HSE06 predicts that the point defect Si_Sn in tin disulfide (SnS2) (No. 227) (Si doping level: 25%) has a computed largest gap near E_F of 1.756 eV and a computed E_LUMO − E_HOMO of 1.756 eV. As measured, undoped SnS2 (hexagonal, P-3m1) has a band gap of 2.3 eV.